DFT results

transition-state theory on r²SCAN+rVV10 gives the reaction O-H* + Hf(NMe2)4 → O-Hf(NMe2)3* + HNMe2 (Hf(NMe2)4 = tetrakis(dimethylamido)hafnium) at a full inhibitor layer of (3-aminopropyl)triethoxysilane (bound by APTES + H* → SiC7H18NO2* + C2H6O; 1.7 per nm²) on a-HfO2 with an OH site density of 6.7 sites/nm² (1.19 nm² cell, gas at 10 Pa) (remark: not checked against measurements; from a constrained structure, not a true saddle; one patch of a glass that a learned potential made; the true top may be higher; with estimated vibrations) a log10 of the prefactor of the reaction from the adsorbed state in s⁻¹ (250 °C) of 9.9 and a log10 of the rate constant of the reaction from the adsorbed state in s⁻¹ (250 °C) of -5.2.
transition-state theory on r²SCAN+rVV10 predicts that the reaction [C6H6N]* + LaCp3 → C5H5* + [C6H6N]La(C5H5)2 (LaCp3 = tris(cyclopentadienyl)lanthanum) at a full inhibitor layer of aniline (bound by aniline → C6H6N* + ½ H2; 4.5 per nm²) on bare TiN(100) (1.78 nm² cell, gas at 10 Pa) (remark: not checked against measurements; an inhibitor lifts off the surface, over an unknown barrier; from a constrained structure, not a true saddle; its electronic state is in doubt; with estimated vibrations) has a log10 of the prefactor of the reaction from the adsorbed state in s⁻¹ (250 °C) of 12.7 and a log10 of the rate constant of the reaction from the adsorbed state in s⁻¹ (250 °C) of -16.0.